Computed values

gas-phase protolysis Ni(CH2CHCH2)Cp + CH3C(O)OH → Ni(CH2CHCH2)(CH3C(O)O) + CpH | PBE0-D3(BJ)//ωB97X-D3(BJ) (remark: the same calculation in ωB97M-V missed its lab check on transition metals' reaction enthalpies) | ΔH of reaction at 298 K: 30.3 kJ mol⁻¹
hydroxylated α-Al2O3(0001) surface with 5.1 nm⁻² terminal and 5.1 nm⁻² bridging OH, reaction O-H* + GaMe3 → O-GaMe2* + CH4 (first ligand exchange), computational cell spanning 1.37 nm^2 | transition-state theory on RPBE//r2SCAN+rVV10 (remark: r2SCAN+rVV10 missed its lab check on barriers) | lg(r/s⁻¹) per vacant site for reaction from the gas phase at 100 °C and 1 Torr: -14.6 | lg(r/s⁻¹) per vacant site for reaction from the gas phase at 200 °C and 1 Torr: -11.8 | lg(r/s⁻¹) per vacant site for reaction from the gas phase at 300 °C and 1 Torr: -9.8 | lg(r/s⁻¹) per vacant site for reaction from the gas phase at 400 °C and 1 Torr: -8.5
MgZnO2 (Pmc2₁) with 6.25% H substitution for O (2.6×10²¹ cm⁻³), ordered alloy, periodic array of neutral dopants, site beside 2 Mg and 2 Zn, at the undoped r2SCAN lattice, site symmetry m, no spin-orbit coupling | TASK on r2SCAN geometries (remark: not checked against measurements; another form is close in energy, and other methods may prefer it) | host-core-aligned shift of the valence band maximum (VBM) with doping: -0.145 eV | spectral weight retained by the valence band edge: 80 % | H character at the top of the valence band: 0.0 % | conduction-band shift ΔEc relative to the undoped crystal, aligned at the host cores: 0.237 eV | unfolded spectral weight of the conduction band minimum: 92 % | projection of the CBM state onto H: 5.0 %
Ga-substituted Pbca Hf0.25Zr0.75O2 (antipolar orthorhombic), Ga/(all cations) = 6.25%, compensating O vacancy site fraction = 1.56%, fully relaxed Zr23Hf7Ga2O63 supercell, one special quasi-random structure | GGA-PBEsol (remark: not checked against measurements) | smallest pseudocubic lattice constant: 5.007 Å | intermediate pseudocubic lattice parameter: 5.066 Å | max(apc, bpc, cpc): 5.221 Å
gas-phase abstraction Rh(C2H4)2(acac) + Cl → Rh(CH3C(O)CHC(CH2)O)(C2H4)2 + HCl, acac: acetylacetonate | PBE0-D3(BJ)//ωB97X-D3(BJ) (remark: the same calculation in ωB97M-V missed its lab check on activation energies; a lower saddle may exist) | Δ‡H at 298 K (doublet PES, referenced to separated reactants): -37.8 kJ mol⁻¹
hydrogen interstitial (H_i) in a-In-Sn-Zn-O with In:Sn:Zn = 3:1:2, EF at the CBM, referenced to ½H2 | DD-PBE0 (remark: a learned potential made the glass; not checked against measurements) | std. dev. over samples of E_f at the most stable site, charge +1: 0.10 eV | sample-to-sample standard deviation of the defect formation energy at the lowest-energy site (q = -1, only hydride configurations counted at q = -1): 0.09 eV
Pd2Al3 (space group P-3m1), free-standing 3 nm thick (10-10) film, 25 atomic layers, both faces Al-terminated, 300 K, current along [1-210] | PBEsol + non-self-consistent spin-orbit coupling on rescaled r2SCAN geometries (remark: not checked against measurements) | ballistic conductance per unit width: 18.5 G₀/nm | area-normalized ballistic conductance: 0.479 ×10¹⁵ S/m² | ballistic conductance per unit area relative to bulk: 0.862 | conductivity ratio σ/σ_bulk assuming equal, constant relaxation times: 0.726
the reaction WCl5(g) + 5/2 CH3OH(g) → W(s) + 5/2 HCHO(g) + 5 HCl(g) | RPBE//rev-vdW-DF2 (remark: this method missed its lab check, putting depositions too far uphill) | E_elec(products) − E_elec(reactants): 3.24 eV | reaction free energy ΔG(T = 200 °C, pi = 1 bar for each gas): 0.09 eV | reaction free energy ΔG(T = 300 °C, pi = 1 bar for each gas): -0.42 eV | reaction free energy ΔG(T = 400 °C, pi = 1 bar for each gas): -0.94 eV